| Crystal | Symmetry | System | Functional | Remark | Result |
|---|---|---|---|---|---|
| CF4 adsorbed on bare NiSi(010), in the setting Pnma, whose b is the shortest axis | - | coverage 0.89 per nm², intact | r2SCAN+rVV10 | the thin slab distorts; the surface is metastable, as it has a lower form | distortion energy of the surface on adsorption 0.00 eV; energy cost of distorting the adsorbate from its free geometry to its adsorbed geometry 0.00 eV; interaction term of the adsorption energy, with adsorbate and surface in their deformed geometries -0.21 eV; nonlocal correlation contribution to the adsorption energy (dispersion) -0.16 eV; change in zero-point energy upon adsorption 0.01 eV; highest harmonic vibrational frequency of the adsorbate 1246 cm^-1 |
| the gas-phase dissociative electron attachment e⁻ + BCl(OH2) → B(OH2) + Cl⁻ | - | - | B2GP-PLYP-D3(BJ)//ωB97X-D3(BJ) | not checked against measurements | thermochemical threshold at 0 K 1.57 eV |
| Si(100)-(2×1) surface with every surface dimer terminated by one I per atom | - | etch step (*Si)2(*SiI)SiI + I(g) → (*Si)2SiI2 + *SiI• (I• breaking the Si-Si dimer bond), 1.18 nm² supercell | r2SCAN+rVV10 | this method missed its lab check on barriers; a higher saddle may lie on the way; includes the strain of a crowded layer; semilocal DFT tends to lower or remove radicals' barriers; the saddle may be that of another motion | barrier height measured from the adsorbed state 1.62 eV |
| C_O with added F near the a-Al2O3/a-InGaZnO4 interface | - | 1.2 Å into the a-InGaZnO4 from interface 1 | r²SCAN | one site in one model; includes a wider rearrangement of the stack; a nearby site is lower; a lower state of another sort isn't counted; not checked against measurements | binding energy versus interstitial F 6.3 Å into amorphous InGaZnO4, positive if bound, p-type limit with EF at the a-InGaZnO4 VBM -0.62 eV; binding energy (positive if bound) relative to interstitial F 6.3 Å into the amorphous InGaZnO4, Fermi level at mid-gap of amorphous InGaZnO4 0.16 eV; binding energy (positive if bound) relative to interstitial F 6.3 Å into the amorphous InGaZnO4, Fermi level at the CBM of amorphous InGaZnO4 0.16 eV |
| Mo(N(CH3)2)4 adsorbed on Mo(110) precovered with 3.4 N(CH3)2 per nm² | - | 1.75 nm² cell | rev-vdW-DF2 | - | shortest bond between an Mo atom of the adsorbate and an Mo atom of the surface 2.67 Å; smallest bond length between N of the adsorbate and Mo of the surface 2.18 Å; max. Mo-N bond length (adsorbate) 2.23 Å; max. C-N bond length (adsorbate) 1.48 Å; Mo-C bond length of the adsorbed species 2.51 Å; Mo-H bond length of the adsorbed species 2.11 Å |
| Mo3Al | Pm-3n | Cl trapped at a vacancy of Mo, Cl coordination: 3 Al + 6 Mo, incl. E_f of the Mo vacancy, μ_Cl from Cl2(g), μ_Mo from elemental Mo | RPBE on rescaled r2SCAN geometries | not checked against measurements | solution energy without ZPE correction 4.01 eV; energy of solution corrected for zero-point vibrations using r2SCAN frequencies 4.03 eV |
| cobalt silicide (CoSi<sub>2</sub>) | Fm-3m, no. 225 | Na incorporated on the Co sublattice | optB86b-vdW on r2SCAN geometries | not checked against measurements | dissolution energy of Na with elemental bulk Na and Co as reference states 4.89 eV |
| Cu2O(100) with 5.6 bridging OH per nm² (a model of copper's native oxide) | - | reaction Hf(NMe2)4 → Hf(NMe2)3* + NMe2* (Hf(NMe2)4 = tetrakis(dimethylamido)hafnium) at a full inhibitor layer of ethanol (bound by EtOH + OH* → C2H5O* + H2O; 5.6 per nm²), 1.43 nm² cell, gas at 10 Pa | transition-state theory on optB88-vdW//r2SCAN+rVV10 | not checked against measurements; a surface atom is drawn up, over an unknown barrier; from a constrained structure, not a true saddle; with estimated vibrations | decadic logarithm of the rate coefficient in s⁻¹ for reaction out of the adsorbed state at 250 °C -32.0 |